r2SCAN gives CoAgSn2 (P-3m1) an average volume per atom of 19.6 Å³ per atom. r2SCAN gives HgBaSbH (P4/nmm) (at the lattice parameters of BaHgAsH) (remark: without LO-TO splitting) a highest optical phonon frequency at Γ of 808 cm⁻¹.